{"compound": "CaB12Sn", "space_group": "Fm-3m", "system": "neutral Ca vacancy, 56-atom cell, from the pure elements", "method": "LAK", "remark": "doubtful: it includes the strain energy of another functional's geometry", "defect formation enthalpy ΔHf [eV]": 4.93}
{"compound": "Ge2Si3", "space_group": "I-4m2", "system": "neutral Si interstitial, 30-atom cell, Ge-rich", "method": "DFT-PBEsol", "defect formation enthalpy ΔHf [eV]": 3.12}
{"compound": "ordered Ga₀.₈Al₀.₂Sb", "space_group": "I4̄", "system": "neutral Al_Sb (next to 4 Ga), 30-atom cell, chemical potentials of the pure elements", "method": "PBEsol+D3(BJ)", "remark": "doubtful: it includes the strain energy of another functional's geometry", "defect formation enthalpy ΔHf [eV]": 1.71}
{"compound": "Mo₃VSe₃Te₅", "space_group": "P3m1", "system": "neutral v_Se (site 1 of 3), 36-atom cell, chemical potentials of the pure elements", "method": "DFT (LDA)", "remark": "doubtful: it includes the strain energy of another functional's geometry", "defect formation enthalpy ΔHf [eV]": 1.36}